Simulation summary

Task: estimate the HSE06 result for a Si atom occupying a Hf lattice site next to a La atom occupying a Hf lattice site in monoclinic HfO2 (space group P21/c) (charge 0, spin 1/2, about C1 symmetry, nucleus: O with 1 O at 2.10 Å and 3 Hf at 2.11 to 2.17 Å, with the most spin) (remark: a lower, rearranged state exists).
Answer: isotropic ¹⁷O hyperfine constant A_iso -75.9 MHz, A_dip(¹⁷O) (A∥ = A_iso + 2A_dip) -88.5 MHz, ¹⁷O quadrupole coupling constant -7.61 MHz, η 0.18, net spin within the atom's Voronoi cell 0.538 electrons and Ns↑ − Ns↓ in the atom's PAW sphere 0.013 electrons

Task: estimate the LAK on r2SCAN geometries result for an H atom (neighbours Ga at 1.68 Å (which has 3 O), Ga at 1.71 Å (3 O); nearest O at 2.48 and 2.65 Å) at an O vacancy holding one H (charge +1; as H on metal; the missing O was bonded to 3 Ga; nearest metals Ga at 1.9 Å, Ga at 1.9 Å, Ga at 2.2 Å, Ga at 3.2 Å and Ga at 3.4 Å) in Ga2O3 in the amorphous phase (remark: such values missed their lab check, which had only other elements; a learned potential made the glass).
Answer: ²H quadrupole coupling constant C_Q 0.078 MHz and quadrupole asymmetry parameter η 0.39

Task: estimate the r2SCAN+rVV10//rev-vdW-DF2 result for Cl transfer to the surface (SiH3Cl* → SiH3* + Cl*) on the Si-terminated NbSi2(10-12) slab with a preadsorbed F layer of 16.3 atoms nm⁻² (simulation cell of 1.53 nm² in the surface plane) (remark: the same calculation in rev-vdW-DF2 missed its lab check on clean surfaces' barriers; the layer has a lower arrangement that the search missed; the barrier may be too high, as the path starts above the reactants' lowest state; the saddle has no imaginary mode on a rigid slab; the surface itself rearranges; the layer rearranges into a higher form than its reference, and a lower one may exist; may include a further rebuilding of the surface).
Answer: transition-state energy referenced to the vapour-phase reactant 3.15 eV

Task: estimate the r2SCAN-D4//ωB97X-D3(BJ) result for the gas-phase dissociative electron attachment e⁻ + SbMe2Ph → SbMePh⁻ + CH3 (remark: not checked against measurements).
Answer: 0 K thermochemical threshold energy 0.97 eV

Q: What does transition-state theory on HSE06-D3(BJ)//r2SCAN+rVV10 with a CCSD(T) cluster correction give for the etch step (*Si)3Si(OH) + H2O(g) → (*Si)2Si(OH)2 + *SiH (H2O breaking the Si-Si back bond) on Si(111) surface with each topmost Si atom capped by a single OH (periodic slab with a lateral area of 1.15 nm²) (remark: r2SCAN+rVV10 missed its lab check on barriers)?
A: The log10 of the forward rate per vacant site (s⁻¹) from the gas at a reactant partial pressure of 1 Torr and 25 °C is -21.1, the log10 of the forward rate per vacant site (s⁻¹) from the gas at a reactant partial pressure of 1 Torr and 250 °C is -11.5, the log10 of the forward rate per vacant site (s⁻¹) from the gas at a reactant partial pressure of 1 Torr and 600 °C is -6.4, the log10 of the rate constant in s⁻¹ for reaction from the adsorbed state at 25 °C is -21.0, the log10 of the rate constant in s⁻¹ for reaction from the adsorbed state at 250 °C is -6.6 and the log10 of the rate constant in s⁻¹ for reaction from the adsorbed state at 600 °C is 1.1.

Task: estimate the one-shot HSE06 on r2SCAN+rVV10 orbitals and geometries result for a free-standing (-111) slab of monoclinic (P21/c) Hf0.5Zr0.5O2 with 6 cation layers (Hf and Zr in alternate planes, with 2 H2O taken up on each face, doped with 1 Si for Hf per 44 Å² cell, dopants in the second cation layer at the face with the higher vacuum level before doping) (remark: not checked against measurements; sensitive to the arrangement of H; the k-mesh can miss a band edge).
Answer: E_vac − E_VBM at the face with the higher vacuum level before doping 6.68 eV, ionization potential, face with the lower vacuum level before doping 7.31 eV, EA at the face with the higher vacuum level prior to doping 1.27 eV, χ at the face whose vacuum level was lower before doping 1.90 eV and theoretical band gap Eg (counting any surface states) 5.4 eV

Q: What does HSE06 (partly with r2SCAN force constants) + T-matrix and Boltzmann transport give for a C atom occupying a Zn lattice site in cubic ZnSe (charge state 0, 1×10²⁰ defects per cm³) (remark: the same calculation in r2SCAN missed its lab check; from a small supercell, whose images affect the defect strongly)?
A: The average phonon-defect scattering rate at 0.5 THz due to the mass difference only is 0.012 ns⁻¹, the average phonon-defect scattering rate at 1 THz due to the mass difference only is 0.23 ns⁻¹, the average phonon-defect scattering rate at 1.5 THz due to the mass difference only is 1.6 ns⁻¹, the average phonon-defect scattering rate at 2 THz due to the mass difference only is 8.8 ns⁻¹ and the average phonon-defect scattering rate at 3 THz due to the mass difference only is 46 ns⁻¹.

Q: What does HSE06 give for a Hg atom occupying a Si lattice site in beta-Si3N4 (space group P63/m) (charge +1, spin 3/2, about C1 symmetry, nucleus: Si with 4 N at 1.71 to 1.74 Å, 1.74 Å from the atom with the most spin, the lower in isotropic coupling's size of 2 such) (remark: the ground state is unsure; the isotropic part lacks core polarization)?
A: The eigenvalue of A(²⁹Si) closest to zero is 9.37 MHz, the ²⁹Si principal hyperfine coupling constant (intermediate in magnitude) is 9.63 MHz and the largest-magnitude principal value of the ²⁹Si hyperfine tensor is 9.75 MHz.

Q: What does PBEsol give for the band of the O-H stretch of OH bonded to three La (3 modes per cell) at the reacting site after the step O-H* + MoO2Cl2 → O-MoO2Cl* + HCl on hydroxylated h-La2O3(0001) (10.0 OH nm⁻²) (lateral cell size 1.2 nm²) (remark: not checked against measurements; one of several forms of this termination; the product may have lower forms; rough, from few k-points)?
A: The IR band intensity per simulation cell (sum over both field directions parallel to the surface) is 12 km/mol.

Q: What does transition-state theory on rev-vdW-DF2//r2SCAN+rVV10 give for the reaction O-ZrCl3* + H2O → O-ZrCl2(OH)* + HCl (co-reactant's ligand exchange; following O-H* + ZrCl4 → O-ZrCl3* + HCl; the grafted Zr is bonded to one O and two OH of the surface) on hydroxylated α-Al2O3(0001) slab carrying 15.3 bridging OH groups per square nanometre (periodic cell with a 1.37 nm² cross section) (remark: r2SCAN+rVV10 missed its lab check on barriers; the products lie above the transition state)?
A: The log10 of the rate constant (s⁻¹) for reaction from the adsorbed state at 300 °C is 8.0 and the log10 of the rate constant (s⁻¹) for reaction from the adsorbed state at 400 °C is 8.8.

Q: What does r2SCAN give for In on Si's site with added H near the interface of pseudomorphic Si0.75Ge0.25 on Si(001) (3.4 Å into the Si from interface 1) (remark: one site in one model; a metastable level in HSE06; the passivant doesn't stay bonded at the defect; the same calculation in HSE06 missed its lab check)?
A: The Et − Ev (-1/-2), Si0.75Ge0.25 is 0.34 eV.

Q: What does r2SCAN+rVV10 give for a substrate-free ZrO2 film with a thickness of 6 cation layers, cut parallel to the (001) plane of the polar Pca21 crystal (polar axis ∥ c, per 1×2 cell of 53 Å²: 2 OH⁻ on the positive face, 2 H⁺ on the negative face, 1 Be-for-Zr substitutions, 1 O vacancy, with Be in the surface cation layer at the negative end of the polarization) (remark: this method missed its lab check; includes a rearrangement of a face with the dopants in the middle)?
A: The Be segregation energy relative to the film centre, negative when favourable is -1.348 eV per Be.

Q: What does HSE06 on r2SCAN geometries give for an O atom (bonded to 2 In, 1 Ga and 1 Zn at 1.85 to 2.25 Å) in amorphous In-Ga-Zn-O (In:Ga:Zn = 3:1:1) (defect-free, melt-quenched sample 8) (remark: such values missed their lab check; a learned potential made the glass)?
A: The ¹⁷O NMR quadrupolar coupling parameter C_Q is 2.78 MHz.

Task: estimate the LDA on r2SCAN+rVV10 geometries result for a free-standing (-111) slab of monoclinic (P21/c) Hf0.5Zr0.5O2 with 6 cation layers (plane-by-plane Hf–Zr alternation, no passivation, Sm_Hf ×2 and V_O ×1 per 44 Å², dopants in the second cation plane) (remark: not checked against measurements; includes a move of the O vacancy to the surface).
Answer: ΔE_sol for host + bixbyite Sm2O3 → Sm-doped host + monoclinic HfO2 0.065 eV per Sm and vacuum-level offset of the doped film minus that of the undoped film (dopant-side face relative to the opposite face) -0.24 eV

Q: What does PBE0-D3(BJ)/SMD//B3LYP-D4 give for the Ge–Cl bond-breaking reaction of Ge(OH)3-Cl with HCl in water (3 more waters included explicitly, 1 mol dm⁻³ etchant with its components already associated, proceeds associatively) (remark: this method missed its lab check; the change with temperature is unreliable)?
A: The log10(k_Eyring/s⁻¹) per bond at 80 °C with 1 mol/L pre-associated etchant is 7.9.

Task: estimate the HSE06-D3(BJ)//r2SCAN+rVV10 result for the reaction SiH2Cl2(g) + H* → SiH2Cl* + HCl(g) (exchange with a surface group; the molecule's Cl atom bonds to the surface group's H atom, and the rest of the molecule stays on the surface) at a surface N atom on AlN(000-1) covered with H (3/4-monolayer H on the top-layer atoms, 1.00 nm² in-plane cell) (remark: not checked against measurements; a higher saddle may lie on the way).
Answer: E(TS) − E(adsorbed reactants) 3.28 eV, transition-state energy relative to the separated reactants 1.39 eV and backward activation energy from the adsorbed product complex 1.74 eV

Task: estimate the HSE06 ΔSCF on r2SCAN geometries result for a Ga atom (with a share of the trapped electrons; neighbours O at 1.89, 1.91 and 2.04 Å; nearest metal In at 2.59 Å; 2.1 Å from the defect) at an O vacancy (charge 0; the missing O was bonded to 3 In and 1 Ga; nearest metals In at 1.7 Å, Ga at 2.1 Å, In at 2.3 Å, In at 2.4 Å and Ga at 3.0 Å) in amorphous In-Ga-O with In:Ga = 1:2 (remark: not checked against measurements; a learned potential made the glass).
Answer: ΔEB(Ga 2p) with respect to the pristine-film Ga average -0.23 eV

Task: estimate the TASK on r2SCAN geometries result for 4H-SiC (space group P6₃mc) in which Zn replaces 2.78% of the C atoms (1.3×10²¹ cm⁻³) (dopants: neutral and periodic, site: hexagonal, neighbors: 4 Si, lattice: undoped r2SCAN, site symmetry: 3m, SOC: off) (remark: not checked against measurements; another form is close in energy, and other methods may prefer it).
Answer: ratio of doped to undoped valence-band velocity, folding-corrected, at the level for one hole per dopant 0.92, fraction of spectral weight preserved in the unfolded valence band at the energy that one hole per impurity atom would reach 76 %, Zn contribution to the valence band at the one-hole-per-dopant level 0.4 % and undoped-host share of the valence band on the replaced atom at the Fermi level for one hole per dopant 2.1 %

Q: What does B3LYP-D4/C-PCM give for TS3 (aq.) of OH⁻/N(CH3)4⁺ etching of the Si-Ge bond in cluster SiH2(OH)-GeH3 modelling SiGe (3 further explicit waters, etchant at 1 mol/L, its parts already together, associative path; at this point: H transfer)?
A: The Si(central)–Ge(leaving) bond length is 4.148 Å and the imag. freq. (abs. value) is 1395 cm-1.

Q: What does r2SCAN-D4//ωB97X-D3(BJ) give for e⁻ + TeH(hmds) → TeH + hmds⁻ (gas-phase DEA) (hmds: bis(trimethylsilyl)amido) (remark: not checked against measurements)?
A: The 0 K thermochemical threshold energy is -0.39 eV.

Task: estimate the r2SCAN ΔSCF on r2SCAN+rVV10 geometries result for a C atom (in C3H6O; bonded to 3 H and C; one of 2 alike) of reacted acetone (turned into C4H9O (with CH3 from the slab, on Si)) on amorphous SiO2 surface with OSiMe3 and OH densities of 2.1 and 2.1 nm⁻², respectively (0.69 nm⁻² coverage) (remark: its lab check passed, but had no case like this; one small patch, and a learned potential made the glass; the surface is metastable, as it has a lower form; other products may be lower).
Answer: C 1s core-level binding energy (CLBE, from the surface's pre-adsorption vacuum level, aligned to one measured peak) 289.42 eV

Task: estimate the rev-vdW-DF2 result for the Si3H8* → SiH3SiH2* + SiH3* step on a mixed Co/Si-terminated CoSi(100) slab carrying 1.3 co-adsorbed iPr-amd per nm² (1.56 nm² cell, iPr-amd: N,N'-diisopropylacetamidinate) (remark: this method missed its lab check on clean surfaces' barriers; the clean surface's cell may differ in width).
Answer: change in transition-state energy from the clean surface, with both energies relative to the gas 0.27 eV

Task: estimate the r2SCAN + T-matrix and Boltzmann transport result for a Pd atom occupying a C lattice site in 4H-SiC (4H phase, 1×10²⁰ cm⁻³ neutral defects on C h sites) (remark: this method missed its lab check).
Answer: mean phonon-defect scattering rate at 2 THz (force-constant perturbation only) 0.30 ns⁻¹, mean phonon-defect scattering rate at 3 THz (force-constant perturbation only) 1.7 ns⁻¹, mean phonon-defect scattering rate at 4 THz (force-constant perturbation only) 7.0 ns⁻¹, mean phonon-defect scattering rate at 6 THz (force-constant perturbation only) 110 ns⁻¹, mean phonon-defect scattering rate at 8 THz (force-constant perturbation only) 150 ns⁻¹ and mean phonon-defect scattering rate at 12 THz (force-constant perturbation only) 110 ns⁻¹

Q: What does optB86b-vdW on r2SCAN geometries give for Hf migration by the vacancy mechanism in NbB2 (space group P6/mmm) (on Nb's site, paired with a vacancy of Nb) (remark: not checked against measurements)?
A: The Eb(solute–vacancy), with Eb > 0 for attraction is 0.02 eV.